crystal	system	method	remark	result
gas-phase dissociative ionization e⁻ + AlMe2(AsH3) → AlMe2⁺ + AsH3 + 2 e⁻	-	B2GP-PLYP-D3(BJ)//ωB97X-D3(BJ)	not checked against measurements	thermochemical threshold at 0 K 6.41 eV
GaN (gallium mononitride)	Mn-on-Ga substitution (Mn(Ga)), charge +2, spin 1, about C3v symmetry, nucleus: Ga with 4 N at 1.94 to 1.95 Å, 5.51 Å from the atom with the most spin, mean of 3 alike	HSE06	-	⁶⁹Ga quadrupole coupling constant -2.72 MHz; EFG asymmetry (Vxx − Vyy)/Vzz 0.48; net unpaired spin inside the atomic Voronoi polyhedron 0.000 electrons